DFT results

## tetragonal Hf3Te2 (I4/mmm, no. 139), Co_Hf defect (10-fold site), sublattice concentration 1/15
r2SCAN+rVV10 results
substitutional energy: 1.09 eV

## rhombohedral Fr3Cu3As2 (R-3m, no. 166), S_As defect, sublattice concentration 1/8
PET-MAD-S 1.6 (machine-learned potential) results
substitutional energy: -0.94 eV

## MgLa2ZrO6 (P21/c), Hf substituting for Zr, 1 in 4
HSE06 results
remark: doubtful: it includes the strain energy of another functional's geometry
substitutional energy: -0.45 eV

## Hf3ZrO8 (I-42m), Sc substituting for Zr, 1 in 5
optB86b-vdW results
remark: doubtful: it includes the strain energy of another functional's geometry
substitutional energy: 2.59 eV